Relaxed structures from a DFT study of Mn at the coincidence interface of Rh(111) with TiN(001)

They can include metastable forms and reference structures, such as a clean host or a free molecule. Learned potentials proposed many of the starting structures, and made any amorphous part.

A periodic cell (MnN44Rh95Ti44, net moment 3.6 μB), relaxed in r2SCAN with the first 38 atoms held:
184
Lattice="-2.6874 9.3093 0 -10.7495 0 0 0.4083 1.3822 21.9983" pbc="T T T"
N -6.881 10.196 18.382
Ti -6.222 1.343 18.542
N -8.317 1.757 18.542
N -1.761 2.547 18.546
Ti -3.831 2.932 18.534
N -5.904 3.469 18.491
Ti -7.936 3.831 18.547
N -10.029 4.297 18.529
N -3.457 5.067 18.523
Ti -5.543 5.539 18.524
N -7.606 6.022 18.494
N -11.761 6.814 18.474
N -5.158 7.612 18.507
Ti -7.256 8.15 18.543
N -9.307 8.539 18.509
Ti -4.852 9.744 18.547
Ti -10.439 2.173 18.62
Ti -1.404 4.754 18.635
Ti -9.648 6.369 18.592
Ti -3.11 7.27 18.577
Ti -11.348 8.917 18.623
N -2.752 9.334 18.558
Rh -2.211 2.111 20.636
Rh -3.568 4.478 20.612
Rh -7.611 6.613 20.608
Rh -4.902 6.829 20.635
Rh -8.946 8.991 20.632
Rh -7.676 2.021 20.659
Rh -6.253 4.283 20.658
Rh -3.489 9.085 20.696
Rh -4.891 2.052 20.825
Rh -9.053 4.38 20.77
Rh -6.227 9.084 20.819
Rh -2.175 6.724 20.885
Rh -10.283 2.064 21.022
Rh -0.878 4.394 21.004
Rh -10.323 6.718 20.964
Rh -11.631 9.037 21.001
Rh -6.684 4.536 0.899
Rh -8.041 6.861 0.941
Rh -8.043 2.22 0.957
Rh -5.338 2.232 0.958
Rh -2.68 2.235 1.024
Rh -9.36 4.558 1.042
Rh -4.011 4.586 0.958
Rh -5.334 6.906 0.973
Rh -9.397 9.189 0.956
Rh -6.682 9.222 0.987
Rh -10.693 6.898 1.118
Rh -2.652 6.873 1.104
Rh -12.034 9.222 1.141
Rh -4.011 9.204 1.056
Rh -10.693 2.229 1.154
Rh -1.298 4.549 1.151
Rh -5.355 3.777 3.132
Rh -6.693 6.097 3.144
Rh -4.022 1.45 3.172
Rh -1.325 1.448 3.232
Rh -6.682 1.452 3.174
Rh -8.01 3.78 3.189
Rh -2.683 3.777 3.215
Rh -9.344 6.111 3.239
Rh -4.027 6.106 3.194
Rh -8.034 8.429 3.179
Rh -5.366 8.432 3.187
Rh -2.651 8.432 3.246
Rh -9.338 1.459 3.272
Rh -10.687 3.783 3.271
Rh -12.041 6.11 3.267
Rh -10.685 8.441 3.273
Rh -10.702 0.683 5.404
Rh -5.369 0.673 5.408
Rh -2.673 0.668 5.368
Rh -6.699 2.998 5.415
Rh -4.029 3.001 5.367
Rh -1.305 3.004 5.381
Rh -10.696 5.349 5.446
Rh -8.03 5.33 5.44
Rh -5.369 5.332 5.355
Rh -2.655 5.327 5.366
Rh -12.039 7.67 5.44
Rh -6.716 7.658 5.382
Rh -4.001 7.651 5.365
Rh -8.01 0.674 5.47
Rh -9.349 3.013 5.454
Rh -9.364 7.659 5.495
Rh -2.659 2.229 7.503
Rh -4.009 4.571 7.495
Rh -1.313 4.554 7.532
Rh -5.357 6.896 7.506
Rh -2.656 6.867 7.528
Rh -3.996 9.197 7.516
Rh -10.715 2.235 7.563
Rh -5.362 2.227 7.581
Rh -6.698 4.541 7.609
Rh -12.06 9.217 7.616
Rh -6.71 9.215 7.552
Rh -8.001 2.228 7.703
Rh -9.361 4.573 7.696
Rh -10.711 6.906 7.704
Rh -8.033 6.871 7.688
Rh -9.361 9.201 7.784
Rh -1.303 1.44 9.732
Rh -3.962 1.463 9.706
Rh -5.275 3.775 9.741
Rh -2.651 3.772 9.716
Rh -4.02 6.099 9.691
Rh -5.332 8.433 9.697
Rh -9.43 1.464 9.794
Rh -10.789 3.75 9.76
Rh -12.131 6.068 9.76
Rh -6.645 6.088 9.788
Rh -2.697 8.412 9.764
Mn -8.021 3.793 9.974
Rh -7.941 8.384 10.02
Rh -10.808 8.482 10.033
Rh -6.646 1.454 10.084
Rh -9.42 6.107 10.092
Ti -1.743 2.623 11.998
Ti -3.438 5.08 11.971
Ti -5.117 7.576 12.018
Ti -4.133 0.837 12.076
Ti -5.869 3.416 12.103
Ti -10.092 4.266 12.116
Ti -7.603 5.954 12.133
Ti -11.811 6.849 12.085
Ti -2.753 9.439 12.074
N -6.271 1.323 12.191
Ti -8.373 1.743 12.15
N -7.984 3.84 12.18
N -9.682 6.368 12.2
N -7.253 8.081 12.169
Ti -9.331 8.518 12.168
N -11.385 8.912 12.18
N -10.436 2.172 12.323
N -3.806 2.996 12.311
N -1.39 4.701 12.336
N -5.51 5.524 12.298
N -3.086 7.225 12.306
N -4.79 9.774 12.291
N -6.872 10.193 14.247
Ti -6.266 1.323 14.29
N -8.345 1.735 14.28
Ti -10.43 2.168 14.332
N -1.743 2.58 14.317
Ti -3.802 3 14.29
N -5.897 3.425 14.27
Ti -7.98 3.853 14.314
N -10.057 4.277 14.291
Ti -1.384 4.715 14.31
N -3.45 5.115 14.316
Ti -5.518 5.538 14.295
N -7.61 5.964 14.267
Ti -9.695 6.378 14.299
N -11.763 6.816 14.279
Ti -3.093 7.238 14.298
N -5.162 7.653 14.271
Ti -7.236 8.077 14.288
N -9.322 8.506 14.262
Ti -11.407 8.92 14.317
N -2.72 9.352 14.29
Ti -4.783 9.764 14.293
N -6.268 1.323 16.414
Ti -8.346 1.739 16.406
Ti -1.74 2.579 16.447
N -3.817 3.002 16.437
Ti -5.904 3.447 16.387
N -7.976 3.859 16.444
Ti -10.048 4.277 16.437
Ti -3.443 5.104 16.448
N -5.527 5.542 16.436
Ti -7.614 5.995 16.388
N -9.684 6.399 16.434
Ti -11.762 6.816 16.436
Ti -5.16 7.636 16.406
N -7.241 8.088 16.416
Ti -9.321 8.523 16.379
Ti -2.721 9.351 16.435
N -4.795 9.765 16.441
Ti -6.868 10.187 16.362
N -10.418 2.158 16.483
N -1.376 4.689 16.48
N -3.086 7.228 16.46
N -11.397 8.936 16.452

A periodic cell (MnN44Rh95Ti44, net moment 3.6 μB), relaxed in r2SCAN with the first 38 atoms held:
184
Lattice="-2.6874 9.3093 0 -10.7495 0 0 0.4083 1.3822 21.9983" pbc="T T T"
N -6.881 10.196 18.382
Ti -6.222 1.343 18.542
N -8.317 1.757 18.542
N -1.761 2.547 18.546
Ti -3.831 2.932 18.534
N -5.904 3.469 18.491
Ti -7.936 3.831 18.547
N -10.029 4.297 18.529
N -3.457 5.067 18.523
Ti -5.543 5.539 18.524
N -7.606 6.022 18.494
N -11.761 6.814 18.474
N -5.158 7.612 18.507
Ti -7.256 8.15 18.543
N -9.307 8.539 18.509
Ti -4.852 9.744 18.547
Ti -10.439 2.173 18.62
Ti -1.404 4.754 18.635
Ti -9.648 6.369 18.592
Ti -3.11 7.27 18.577
Ti -11.348 8.917 18.623
N -2.752 9.334 18.558
Rh -2.211 2.111 20.636
Rh -3.568 4.478 20.612
Rh -7.611 6.613 20.608
Rh -4.902 6.829 20.635
Rh -8.946 8.991 20.632
Rh -7.676 2.021 20.659
Rh -6.253 4.283 20.658
Rh -3.489 9.085 20.696
Rh -4.891 2.052 20.825
Rh -9.053 4.38 20.77
Rh -6.227 9.084 20.819
Rh -2.175 6.724 20.885
Rh -10.283 2.064 21.022
Rh -0.878 4.394 21.004
Rh -10.323 6.718 20.964
Rh -11.631 9.037 21.001
Rh -6.682 4.529 0.897
Rh -8.04 6.852 0.94
Rh -8.041 2.212 0.957
Rh -5.338 2.224 0.959
Rh -2.678 2.227 1.024
Rh -9.36 4.55 1.044
Rh -4.008 4.578 0.958
Rh -5.333 6.898 0.972
Rh -9.395 9.181 0.956
Rh -6.681 9.214 0.987
Rh -10.692 6.89 1.118
Rh -2.65 6.866 1.103
Rh -12.032 9.215 1.141
Rh -4.009 9.195 1.055
Rh -10.692 2.221 1.155
Rh -1.296 4.54 1.152
Rh -5.353 3.766 3.132
Rh -6.689 6.084 3.144
Rh -6.68 1.44 3.178
Rh -4.019 1.436 3.169
Rh -1.321 1.435 3.232
Rh -8.006 3.769 3.185
Rh -2.681 3.766 3.215
Rh -9.341 6.098 3.242
Rh -4.023 6.094 3.194
Rh -8.032 8.414 3.177
Rh -5.363 8.419 3.187
Rh -2.648 8.418 3.246
Rh -9.335 1.446 3.273
Rh -10.681 3.773 3.276
Rh -12.039 6.097 3.268
Rh -10.684 8.427 3.268
Rh -10.699 0.664 5.403
Rh -5.364 0.657 5.4
Rh -2.67 0.651 5.367
Rh -9.348 2.999 5.45
Rh -6.695 2.98 5.416
Rh -4.022 2.986 5.357
Rh -1.301 2.988 5.376
Rh -8.026 5.31 5.447
Rh -5.368 5.312 5.362
Rh -2.648 5.312 5.369
Rh -6.712 7.641 5.382
Rh -3.998 7.632 5.368
Rh -12.031 7.656 5.441
Rh -8.006 0.66 5.475
Rh -10.689 5.33 5.461
Rh -9.358 7.636 5.482
Rh -2.652 2.214 7.492
Rh -4.002 4.546 7.494
Rh -1.309 4.528 7.538
Rh -2.646 6.848 7.529
Rh -5.355 6.873 7.508
Rh -6.708 9.197 7.548
Rh -3.994 9.178 7.516
Rh -10.711 2.214 7.555
Rh -5.357 2.197 7.584
Rh -6.689 4.515 7.608
Rh -12.054 9.198 7.62
Rh -8.005 2.218 7.706
Rh -9.347 4.554 7.714
Rh -10.705 6.886 7.705
Rh -8.03 6.853 7.698
Rh -9.355 9.175 7.759
Rh -3.921 1.43 9.697
Rh -1.293 1.422 9.738
Rh -2.654 3.749 9.707
Rh -5.287 3.765 9.741
Rh -4.008 6.079 9.697
Rh -5.33 8.403 9.685
Rh -9.437 1.422 9.783
Rh -10.781 3.727 9.754
Rh -12.132 6.045 9.773
Rh -6.624 6.04 9.795
Rh -2.687 8.389 9.765
Mn -6.568 1.404 9.967
Rh -7.932 8.37 10.024
Rh -10.785 8.481 10.036
Rh -8.02 3.709 10.102
Rh -9.43 6.109 10.09
Ti -1.742 2.626 12.007
Ti -3.439 5.086 11.971
Ti -5.118 7.586 12.015
Ti -4.154 0.857 12.067
Ti -5.881 3.434 12.114
Ti -10.086 4.274 12.091
Ti -7.607 5.97 12.123
Ti -11.809 6.856 12.09
Ti -2.754 9.444 12.06
N -6.302 1.339 12.18
Ti -8.389 1.752 12.178
N -7.982 3.86 12.212
N -9.682 6.371 12.2
N -7.257 8.089 12.166
Ti -9.333 8.531 12.177
N -11.389 8.919 12.178
N -10.436 2.186 12.321
N -3.811 3.007 12.311
N -1.387 4.705 12.335
N -5.516 5.53 12.291
N -3.088 7.235 12.303
N -4.795 9.781 12.287
N -6.876 10.2 14.244
Ti -6.268 1.327 14.298
N -8.35 1.741 14.284
Ti -10.433 2.175 14.336
N -1.746 2.586 14.314
Ti -3.801 3.004 14.287
N -5.899 3.432 14.273
Ti -7.985 3.864 14.31
N -10.059 4.284 14.292
Ti -1.387 4.722 14.307
N -3.451 5.12 14.314
Ti -5.521 5.546 14.297
N -7.611 5.974 14.266
Ti -9.694 6.381 14.302
N -11.765 6.822 14.277
Ti -3.095 7.247 14.296
N -5.165 7.661 14.269
Ti -7.236 8.085 14.286
N -9.324 8.511 14.265
Ti -11.411 8.922 14.316
N -2.723 9.357 14.289
Ti -4.789 9.769 14.285
N -6.269 1.327 16.426
Ti -8.346 1.737 16.405
Ti -1.742 2.581 16.446
N -3.82 3.005 16.436
Ti -5.9 3.447 16.387
N -7.977 3.863 16.433
Ti -10.055 4.278 16.443
Ti -3.444 5.108 16.447
N -5.528 5.546 16.436
Ti -7.615 6.003 16.392
N -9.685 6.401 16.435
Ti -11.762 6.819 16.435
Ti -5.159 7.639 16.405
N -7.242 8.091 16.415
Ti -9.321 8.531 16.377
Ti -2.723 9.355 16.436
N -4.796 9.767 16.439
Ti -6.874 10.189 16.36
N -10.421 2.161 16.484
N -1.376 4.692 16.48
N -3.087 7.231 16.458
N -11.399 8.939 16.452

A periodic cell (MnN44Rh95Ti44, net moment 3.7 μB), relaxed in r2SCAN with the first 38 atoms held:
184
Lattice="-2.6874 9.3093 0 -10.7495 0 0 0.4083 1.3822 21.9983" pbc="T T T"
N -6.881 10.196 18.382
Ti -6.222 1.343 18.542
N -8.317 1.757 18.542
N -1.761 2.547 18.546
Ti -3.831 2.932 18.534
N -5.904 3.469 18.491
Ti -7.936 3.831 18.547
N -10.029 4.297 18.529
N -3.457 5.067 18.523
Ti -5.543 5.539 18.524
N -7.606 6.022 18.494
N -11.761 6.814 18.474
N -5.158 7.612 18.507
Ti -7.256 8.15 18.543
N -9.307 8.539 18.509
Ti -4.852 9.744 18.547
Ti -10.439 2.173 18.62
Ti -1.404 4.754 18.635
Ti -9.648 6.369 18.592
Ti -3.11 7.27 18.577
Ti -11.348 8.917 18.623
N -2.752 9.334 18.558
Rh -2.211 2.111 20.636
Rh -3.568 4.478 20.612
Rh -7.611 6.613 20.608
Rh -4.902 6.829 20.635
Rh -8.946 8.991 20.632
Rh -7.676 2.021 20.659
Rh -6.253 4.283 20.658
Rh -3.489 9.085 20.696
Rh -4.891 2.052 20.825
Rh -9.053 4.38 20.77
Rh -6.227 9.084 20.819
Rh -2.175 6.724 20.885
Rh -10.283 2.064 21.022
Rh -0.878 4.394 21.004
Rh -10.323 6.718 20.964
Rh -11.631 9.037 21.001
Rh -6.689 4.54 0.899
Rh -8.048 6.864 0.939
Rh -8.048 2.223 0.956
Rh -5.344 2.236 0.958
Rh -2.686 2.239 1.023
Rh -9.366 4.562 1.043
Rh -4.017 4.59 0.957
Rh -5.34 6.91 0.973
Rh -9.403 9.194 0.956
Rh -6.688 9.225 0.987
Rh -10.698 6.903 1.118
Rh -2.659 6.879 1.101
Rh -12.039 9.226 1.143
Rh -4.017 9.208 1.057
Rh -10.698 2.232 1.155
Rh -1.304 4.553 1.15
Rh -5.365 3.785 3.133
Rh -6.702 6.102 3.143
Rh -6.692 1.46 3.176
Rh -4.032 1.458 3.171
Rh -1.335 1.455 3.231
Rh -8.018 3.786 3.185
Rh -2.694 3.785 3.214
Rh -9.355 6.116 3.241
Rh -4.036 6.111 3.192
Rh -8.045 8.435 3.175
Rh -5.377 8.438 3.186
Rh -2.661 8.438 3.244
Rh -9.346 1.466 3.278
Rh -10.696 3.79 3.271
Rh -12.053 6.115 3.263
Rh -10.695 8.448 3.272
Rh -10.719 0.686 5.402
Rh -5.382 0.681 5.405
Rh -2.685 0.676 5.365
Rh -6.715 3.006 5.423
Rh -4.042 3.009 5.365
Rh -1.318 3.013 5.38
Rh -8.044 5.337 5.436
Rh -5.385 5.338 5.362
Rh -2.665 5.336 5.368
Rh -12.056 7.683 5.431
Rh -6.726 7.669 5.37
Rh -4.018 7.657 5.362
Rh -8.024 0.685 5.487
Rh -9.363 3.015 5.45
Rh -10.706 5.356 5.451
Rh -9.378 7.67 5.487
Rh -2.672 2.236 7.5
Rh -4.024 4.578 7.497
Rh -1.325 4.563 7.54
Rh -5.377 6.909 7.506
Rh -2.672 6.883 7.52
Rh -6.726 9.226 7.547
Rh -4.014 9.203 7.515
Rh -10.736 2.243 7.553
Rh -5.376 2.232 7.581
Rh -6.716 4.559 7.609
Rh -12.077 9.231 7.628
Rh -8.018 2.245 7.732
Rh -9.368 4.572 7.691
Rh -10.732 6.912 7.695
Rh -8.049 6.88 7.676
Rh -9.376 9.206 7.778
Rh -3.976 1.48 9.709
Rh -1.328 1.453 9.734
Rh -5.313 3.797 9.735
Rh -2.671 3.777 9.707
Rh -4.036 6.112 9.701
Rh -5.357 8.443 9.685
Rh -9.467 1.48 9.802
Rh -10.806 3.776 9.758
Rh -6.649 6.095 9.787
Rh -1.42 6.075 9.758
Rh -2.714 8.422 9.757
Mn -9.478 6.179 9.963
Rh -7.968 8.396 10.018
Rh -10.824 8.49 10.037
Rh -6.652 1.442 10.077
Rh -8.083 3.831 10.102
Ti -1.74 2.622 12
Ti -3.434 5.081 11.971
Ti -5.11 7.574 12.004
Ti -4.131 0.831 12.08
Ti -8.363 1.747 12.118
Ti -5.864 3.412 12.097
Ti -10.079 4.245 12.139
Ti -11.789 6.827 12.081
Ti -2.747 9.434 12.077
N -6.269 1.321 12.188
N -7.966 3.842 12.213
Ti -7.589 5.952 12.161
N -9.662 6.341 12.193
N -7.245 8.078 12.171
Ti -9.327 8.501 12.165
N -11.376 8.905 12.176
N -10.424 2.171 12.313
N -3.806 2.994 12.311
N -1.386 4.69 12.341
N -5.503 5.516 12.297
N -3.081 7.223 12.304
N -4.784 9.769 12.288
N -6.868 10.19 14.245
Ti -6.267 1.318 14.291
N -8.341 1.73 14.275
Ti -10.424 2.16 14.336
N -1.739 2.576 14.315
Ti -3.796 2.994 14.289
N -5.891 3.422 14.273
Ti -7.973 3.845 14.311
N -10.053 4.272 14.296
Ti -1.383 4.712 14.31
N -3.445 5.112 14.317
Ti -5.513 5.538 14.298
N -7.603 5.962 14.271
Ti -9.691 6.377 14.307
N -11.758 6.811 14.277
Ti -3.084 7.236 14.292
N -5.158 7.651 14.271
Ti -7.232 8.08 14.287
N -9.318 8.5 14.262
Ti -11.403 8.918 14.312
N -2.714 9.348 14.287
Ti -4.78 9.758 14.291
N -6.267 1.322 16.414
Ti -8.344 1.73 16.412
Ti -1.739 2.575 16.446
N -3.816 3.001 16.437
Ti -5.896 3.445 16.39
N -7.973 3.856 16.433
Ti -10.05 4.277 16.436
Ti -3.44 5.104 16.449
N -5.523 5.541 16.437
Ti -7.614 5.998 16.387
N -9.682 6.398 16.447
Ti -11.754 6.817 16.435
Ti -5.156 7.634 16.408
N -7.238 8.086 16.415
Ti -9.321 8.519 16.378
N -11.395 8.935 16.45
Ti -2.72 9.349 16.433
N -4.793 9.763 16.441
Ti -6.867 10.184 16.361
N -10.415 2.155 16.482
N -1.373 4.687 16.481
N -3.084 7.227 16.459

A periodic cell (MnN44Rh95Ti44, net moment 2.6 μB), relaxed in r2SCAN with the first 38 atoms held:
184
Lattice="-2.6874 9.3093 0 -10.7495 0 0 0.4083 1.3822 21.9983" pbc="T T T"
N -6.881 10.196 18.382
Ti -6.222 1.343 18.542
N -8.317 1.757 18.542
N -1.761 2.547 18.546
Ti -3.831 2.932 18.534
N -5.904 3.469 18.491
Ti -7.936 3.831 18.547
N -10.029 4.297 18.529
N -3.457 5.067 18.523
Ti -5.543 5.539 18.524
N -7.606 6.022 18.494
N -11.761 6.814 18.474
N -5.158 7.612 18.507
Ti -7.256 8.15 18.543
N -9.307 8.539 18.509
Ti -4.852 9.744 18.547
Ti -10.439 2.173 18.62
Ti -1.404 4.754 18.635
Ti -9.648 6.369 18.592
Ti -3.11 7.27 18.577
Ti -11.348 8.917 18.623
N -2.752 9.334 18.558
Rh -2.211 2.111 20.636
Rh -3.568 4.478 20.612
Rh -7.611 6.613 20.608
Rh -4.902 6.829 20.635
Rh -8.946 8.991 20.632
Rh -7.676 2.021 20.659
Rh -6.253 4.283 20.658
Rh -3.489 9.085 20.696
Rh -4.891 2.052 20.825
Rh -9.053 4.38 20.77
Rh -6.227 9.084 20.819
Rh -2.175 6.724 20.885
Rh -10.283 2.064 21.022
Rh -0.878 4.394 21.004
Rh -10.323 6.718 20.964
Rh -11.631 9.037 21.001
Rh -6.689 4.533 0.896
Rh -8.047 6.856 0.943
Rh -9.403 9.185 0.95
Rh -8.048 2.217 0.961
Rh -5.344 2.228 0.959
Rh -2.685 2.233 1.024
Rh -9.367 4.554 1.042
Rh -4.016 4.582 0.959
Rh -5.34 6.901 0.972
Rh -6.689 9.219 0.984
Rh -10.699 6.893 1.119
Rh -2.656 6.868 1.102
Rh -12.035 9.217 1.147
Rh -4.017 9.2 1.057
Rh -10.7 2.226 1.157
Rh -1.303 4.545 1.152
Rh -5.365 3.772 3.134
Rh -6.704 6.09 3.146
Rh -6.693 1.444 3.177
Rh -4.032 1.444 3.172
Rh -1.331 1.445 3.233
Rh -8.019 3.768 3.178
Rh -2.692 3.773 3.217
Rh -9.353 6.103 3.243
Rh -4.036 6.1 3.193
Rh -8.046 8.42 3.174
Rh -5.37 8.43 3.176
Rh -2.66 8.425 3.243
Rh -9.35 1.453 3.28
Rh -10.694 3.782 3.28
Rh -12.049 6.103 3.271
Rh -10.699 8.436 3.272
Rh -10.716 0.667 5.408
Rh -5.383 0.654 5.403
Rh -2.684 0.659 5.362
Rh -6.716 2.987 5.418
Rh -4.042 2.991 5.364
Rh -1.314 2.997 5.384
Rh -8.041 5.323 5.441
Rh -5.389 5.324 5.362
Rh -2.665 5.319 5.372
Rh -6.725 7.649 5.369
Rh -4.014 7.644 5.363
Rh -12.049 7.663 5.446
Rh -8.025 0.673 5.489
Rh -9.364 3.005 5.468
Rh -10.697 5.343 5.473
Rh -9.372 7.651 5.488
Rh -2.676 2.221 7.503
Rh -1.333 4.536 7.544
Rh -4.028 4.557 7.496
Rh -5.377 6.888 7.494
Rh -2.673 6.858 7.531
Rh -6.735 9.204 7.54
Rh -4.021 9.19 7.516
Rh -10.744 2.215 7.566
Rh -5.376 2.205 7.573
Rh -6.708 4.536 7.597
Rh -12.075 9.205 7.623
Rh -8.02 2.241 7.73
Rh -9.36 4.573 7.729
Rh -10.729 6.892 7.713
Mn -8.06 6.869 7.718
Rh -9.377 9.189 7.78
Rh -1.34 1.427 9.745
Rh -3.989 1.452 9.697
Rh -5.317 3.771 9.728
Rh -2.687 3.759 9.714
Rh -4.05 6.087 9.694
Rh -5.374 8.408 9.675
Rh -9.469 1.431 9.79
Rh -10.822 3.734 9.761
Rh -6.663 6.078 9.773
Rh -1.425 6.056 9.769
Rh -2.729 8.4 9.763
Rh -7.977 8.398 10.012
Rh -10.829 8.457 10.034
Rh -6.665 1.427 10.073
Rh -8.075 3.772 10.088
Rh -9.489 6.091 10.096
Ti -1.731 2.635 12.015
Ti -3.434 5.087 11.97
Ti -5.111 7.577 12.005
Ti -4.128 0.836 12.077
Ti -8.37 1.754 12.117
Ti -5.869 3.419 12.104
Ti -10.074 4.267 12.109
Ti -7.601 5.967 12.108
Ti -11.801 6.846 12.094
Ti -2.743 9.444 12.075
N -6.269 1.328 12.188
N -7.97 3.853 12.208
N -9.672 6.376 12.212
N -7.247 8.077 12.173
Ti -9.332 8.524 12.172
N -11.379 8.916 12.179
N -10.422 2.185 12.318
N -3.804 3 12.303
N -1.38 4.706 12.334
N -5.507 5.521 12.302
N -3.081 7.23 12.304
N -4.784 9.776 12.28
N -6.868 10.196 14.243
Ti -6.267 1.326 14.292
N -8.34 1.738 14.276
Ti -10.424 2.17 14.334
N -1.738 2.584 14.31
Ti -3.796 3.001 14.287
N -5.892 3.428 14.27
Ti -7.976 3.857 14.312
N -10.052 4.282 14.291
Ti -1.38 4.721 14.309
N -3.446 5.118 14.314
Ti -5.514 5.542 14.293
N -7.604 5.969 14.266
Ti -9.687 6.38 14.304
N -11.76 6.82 14.279
Ti -3.091 7.244 14.295
N -5.158 7.657 14.27
Ti -7.231 8.079 14.287
N -9.318 8.509 14.264
Ti -11.405 8.924 14.317
N -2.716 9.356 14.286
Ti -4.778 9.767 14.288
N -6.266 1.326 16.414
Ti -8.345 1.735 16.412
Ti -1.739 2.581 16.444
N -3.816 3.003 16.435
Ti -5.897 3.448 16.387
N -7.973 3.861 16.433
Ti -10.049 4.276 16.439
Ti -3.441 5.106 16.447
N -5.525 5.544 16.437
Ti -7.611 6.002 16.395
N -9.681 6.401 16.436
Ti -11.759 6.819 16.435
Ti -5.157 7.637 16.406
N -7.238 8.089 16.416
Ti -9.318 8.527 16.378
Ti -2.72 9.355 16.433
N -4.793 9.766 16.439
Ti -6.866 10.187 16.359
N -10.415 2.159 16.482
N -1.373 4.691 16.479
N -3.084 7.23 16.459
N -11.395 8.938 16.452
